First-principles data

gas-phase reaction SnCl(NH2)3 → SnCl(NH2)2 + NH2
functional: PBE0-D3(BJ)
remark: not checked against measurements
bond dissociation enthalpy at 298 K: 290.6 kJ/mol
reaction entropy at 298 K and 1 bar: 173 J/(mol K)

gas-phase reaction LaCl2(NEt2) → LaCl2 + NEt2
functional: ωB97M(2)//PBE0-D3(BJ)
remark: not checked against measurements
bond dissociation enthalpy at 298 K: 367.9 kJ/mol

gas-phase reaction AsI → As + I
functional: PBE0-D3(BJ)
bond dissociation enthalpy at 298 K: 212.1 kJ/mol
reaction entropy at 298 K and 1 bar: 89 J/(mol K)

gas-phase reaction Pt(CO)3(NMe3) → Pt(CO)3 + NMe3
functional: r²SCAN-D4//PBE0-D3(BJ)
remark: not checked against measurements
bond dissociation enthalpy at 298 K: 38.1 kJ/mol

gas-phase reaction MgCp2 → MgCp + Cp
functional: CCSD(T)//PBE0-D3(BJ)
remark: not checked against measurements
bond dissociation enthalpy at 298 K: 343.6 kJ/mol

gas-phase reaction Ti(MeCp)(NEtMe)3 → Ti(MeCp)(NEtMe)2 + NEtMe
functional: ωB97M(2)//PBE0-D3(BJ)
remark: not checked against measurements
bond dissociation enthalpy at 298 K: 296.2 kJ/mol

gas-phase reaction InCl2(OMe) → InCl(OMe) + Cl
functional: PBE0-D3(BJ)
remark: not checked against measurements
bond dissociation enthalpy at 298 K: 353.6 kJ/mol
reaction entropy at 298 K and 1 bar: 129 J/(mol K)

gas-phase reaction GaMe → Ga + Me
functional: r²SCAN-D4//PBE0-D3(BJ)
remark: not checked against measurements
bond dissociation enthalpy at 298 K: 245.3 kJ/mol

gas-phase reaction BH3(OH2) → BH3 + H2O
functional: PBE0-D3(BJ)
remark: this method missed its lab check
bond dissociation enthalpy at 298 K: 59.0 kJ/mol
reaction entropy at 298 K and 1 bar: 123 J/(mol K)

gas-phase reaction Si(NEtMe)(OMe)3 → Si(OMe)3 + NEtMe
functional: CCSD(T)//PBE0-D3(BJ)
remark: not checked against measurements
bond dissociation enthalpy at 298 K: 432.2 kJ/mol

gas-phase reaction ZnMe(CH2SiMe3) → ZnMe + CH2SiMe3
functional: ωB97M(2)//PBE0-D3(BJ)
remark: the same calculation in ωB97M-V missed its lab check
bond dissociation enthalpy at 298 K: 320.4 kJ/mol

the gas-phase reaction Cu(MeCp)2 → Cu(MeCp) + MeCp
functional: ωB97M(2)//PBE0-D3(BJ)
remark: not checked against measurements
bond dissociation enthalpy at 298 K: 219.1 kJ/mol

gas-phase reaction Fe(C2Me2)(CO)4 → Fe(C2Me2)(CO)3 + CO, C2Me2: 2-butyne
functional: r²SCAN-D4//PBE0-D3(BJ)
remark: this method missed its lab check
bond dissociation enthalpy at 298 K: 82.7 kJ/mol

the gas-phase reaction VEtCl3 → VCl3 + Et
functional: ωB97M-V//PBE0-D3(BJ)
remark: unsure, as CCSD(T) disagrees
bond dissociation enthalpy at 298 K: 154.9 kJ/mol
Gibbs energy of reaction at 298 K and 1 bar: 101 kJ/mol
Gibbs energy of reaction at 500 K and 1 bar: 64 kJ/mol
Gibbs energy of reaction at 700 K and 1 bar: 28 kJ/mol

gas-phase reaction Ta(CF3)F4 → Ta(CF3)F3 + F
functional: ωB97M-V//PBE0-D3(BJ)
bond dissociation enthalpy at 298 K: 569.7 kJ/mol
Gibbs energy of reaction at 298 K and 1 bar: 525 kJ/mol
Gibbs energy of reaction at 500 K and 1 bar: 495 kJ/mol
Gibbs energy of reaction at 700 K and 1 bar: 465 kJ/mol

the gas-phase reaction Sr(dmp)2 → Sr(dmp) + dmp, dmp: 3-dimethylaminopropyl
functional: PBE0-D3(BJ)
remark: not checked against measurements
bond dissociation enthalpy at 298 K: 230.7 kJ/mol
reaction entropy at 298 K and 1 bar: 202 J/(mol K)